Calculated properties

Crystal & Case & Theory & Remark & ε∞ (mean) \\
\hline
Al,Ti-codoped m-Hf₀.₅Zr₀.₅O₂ (P21/c), 12.5% Al and 6.25% Ti per cation site, compensating V_O on 3.12% of O sites & fully relaxed Hf₁₃Zr₁₃Al₄Ti₂O₆₂ supercell, one special quasi-random structure & DFT-HSE06 & not checked against measurements & 4.28 \\
Zr-doped o-HfO₂ (Pca2₁) at 25% of the cation sites, with the dopants layered in successive adjacent cation planes perpendicular to a & σ = 0, Hf₂₄Zr₈O₆₄ supercell & DFT-PBEsol & not checked against measurements & 5.23 \\
tetragonal (P42/nmc) HfO2 with Ga on 18.8% of the cation sites and compensating vacancies on 4.69% of the O sites & stress-free, one quasi-random Hf26Ga6O61 cell & DFT-r2SCAN & not checked against measurements; the tetragonal cell is distorted, and is tetragonal only on average & 4.49 \\
tetragonal (P42/nmc) ZrO2 & clamped to the polar phase's (111) plane at +3% biaxial strain, in its own lowest orientation & DFT (LDA) & not checked against measurements & 5.52 \\
P21/c Hf₀.₅Zr₀.₅O₂ with 6.25% of the cations replaced by Al, charge-balanced by O vacancies at 1.56% site concentration & lattice-matched to the polar phase's (111) plane under +1% biaxial strain, own minimum-energy orientation, cation disorder from a single Hf₁₅Zr₁₅Al₂O₆₃ SQS & DFT-r2SCAN & not checked against measurements; the monoclinic phase is strongly distorted & 4.59 \\
polar Pca2₁ phase of ZrO₂ with 12.5 cat.% Y and F on 6.25% of anion sites & fully relaxed Zr₂₈Y₄O₆₀F₄ supercell, one special quasi-random structure & DFT (LDA) & not checked against measurements & 5.20 \\
tetragonal (P42/nmc) ZrO2 with Sc on 18.8% of the cation sites and compensating vacancies on 4.69% of the O sites & stress-free, one quasi-random Zr26Sc6O61 cell & r²SCAN+rVV10 & not checked against measurements & 4.98 \\
tetragonal (P42/nmc) Hf0.75Zr0.25O2 with La on 6.25% of the cation sites and compensating vacancies on 1.56% of the O sites & stress-free, one quasi-random Hf23Zr7La2O63 cell & DFT (LDA) & not checked against measurements; the tetragonal cell is distorted, and is tetragonal only on average; the cell is held, and may deform if free & 5.24 \\